At the r2SCAN+rVV10 level, Ca3B2O4F4 [C2, no. 5] shows a density of 2.97 g/cm³, an energy above competing phases of 38 meV/atom and a cohesive energy of 6.17 eV/atom.